## AlB2-type magnesium diboride, substitutional Sc impurity at the Mg site, 1 in 24
rev-vdW-DF2 results
electronic density of states near the Fermi level (within about 0.4 eV): 0.216 states/eV per atom

## In2SnGeTe4 (P2/m), neutral Ge vacancy, 32-atom cell
r2SCAN results
electronic density of states near the Fermi level (within about 0.4 eV): 0.371 states/eV per atom

## monoclinic Zr6C3N2 (C2/m), neutral N vacancy, 33-atom cell
r2SCAN+SOC results
electronic density of states near the Fermi level (within about 0.4 eV): 0.296 states/eV per atom

## cubic WV2 (Fd-3m)
r2SCAN results
electronic density of states near the Fermi level (within about 0.4 eV): 0.607 states/eV per atom